DFT results

rhombohedral Hg3Zn2S5 (R3m); optPBE-vdW; volume 24 Å³ per atom
cubic Au2Se (Pn-3m); r2SCAN; volume 29 Å³ per atom